{"compound": "trigonal Se3Sn2", "space_group": "P-3m1, no. 164", "method": "rev-vdW-DF2", "remark": "doubtful: it includes the strain energy of another functional's geometry", "ΔH_f [eV per atom]": -0.39}
{"compound": "rhombohedral Cu2NiPd", "space_group": "R-3m, no. 166", "method": "LDA", "remark": "doubtful: it includes the strain energy of another functional's geometry", "ΔH_f [eV per atom]": 0.01}